Calculated properties

crystal	system	functional	remark	ΔE_TS (vs. separated reactants) [eV]
(0001) face of ruthenium with atomic oxygen adsorbed in one of every four hcp hollows (2×2 periodicity)	reaction [C4H9S]* + MoO2Cl2 → Cl* + [C4H9S]MoO2Cl at a full inhibitor layer of butanethiol (bound by BuSH → C4H9S* + ½ H2; 5.7 per nm²), less one molecule per cell,, 1.76 nm² cell	rev-vdW-DF2//r2SCAN+rVV10	not checked against measurements; the reference layer relaxed to a lower form; the top may be a constrained point on the way into the layer	0.21